1. amorphous In-Zn mixed oxide with a molar In-to-Zn ratio of 5:1, In atom (bonded to 4 O; 3.70 Å from the defect) at interstitial H (charge -1; as H on metal; nearest metals In at 1.8 Å, In at 2.3 Å, In at 2.4 Å, In at 3.6 Å and In at 3.7 Å): r2SCAN meta-GGA (remark: not checked against measurements; a learned potential made the glass; usually not the lowest form at this charge; includes a lasting rearrangement of the glass; without the cell's charged background, about 0.2 eV higher per unit of positive charge; with the core hole its sign may differ) In 1s binding energy shift without final-state effects, relative to the In average in the defect-free film 0.31 eV, In 1s BE shift (initial state only, same atom, defective minus pristine) -0.34 eV